Computed values

According to r2SCAN, a single Cu ↔ Ni site swap in cubic intermetallic NiCu<sub>3</sub> (No. 221) (charge: 0) has a formation energy of a pair of neighbouring anti-site defects of -0.05 eV.